DFT results

- C$_{8}$Si$_{5}$W$_{3}$ in Pm, B$_{C}$ center (site 7 of 8), 1 of 16 replaced: PET-MAD-S 1.6 (machine-learned potential) substitution energy E$_{sub}$ 0.75 eV